r2SCAN on HSE06 geometries run on alpha-Al2O3 (R-3c), substitutional Tc impurity at the Al site, charge -1, spin 1/2, about C3 symmetry, nucleus: Tc with 6 O at 2.07 to 2.10 Å, part of the defect and with the most spin (remark: not checked against measurements) finished: quadrupole coupling constant CQ of ⁹⁹Tc = -46.0 MHz
r2SCAN on HSE06 geometries run on baddeleyite-type HfO2, substitutional Tc impurity at the Hf site, charge -1, spin 1, about C1 symmetry, nucleus: Tc with 6 O at 2.00 to 2.23 Å, part of the defect and with the most spin (remark: not checked against measurements) finished: quadrupole coupling constant CQ of ⁹⁹Tc = -54.1 MHz
r2SCAN on HSE06 geometries run on MgO, substitutional Tc impurity at the Mg site, charge +3, spin 1, about D4h symmetry, nucleus: Tc with 6 O at 1.93 to 2.01 Å, part of the defect and with the most spin (remark: not checked against measurements) finished: quadrupole coupling constant CQ of ⁹⁹Tc = 30.3 MHz